Computed values

compound	symmetry	system	theory	shortest manganese-silver distance [angstrom]	displacement of Mn from the ideal lattice site [angstrom]
Ag	Fm-3m	substitutional In-Mn pair (both on Ag sites), supercell of 108 sites, pair distance 5.05 Å, ideal sites 5.03 Å apart, 2 shared host neighbours	r²SCAN	2.87	0.03